At the rev-vdW-DF2 level, RhCl3(ad) → RhCl2(ad) + Cl(ad) on Al/Rh-terminated RhAl(110) precovered with CH3 at 7.9 × 10¹⁴ cm⁻² (slab area 1.01 × 10⁻¹⁴ cm² per cell) shows a Rh-Cl bond length in the transition state (breaking bond) of 3.05 Å, an absolute value of the transition-state imaginary frequency, frozen slab of 48 1/cm, a Q_ads^TS (Bader, net) of -1.60 e and a ΔE_ZPE‡ for the forward reaction of -0.02 eV.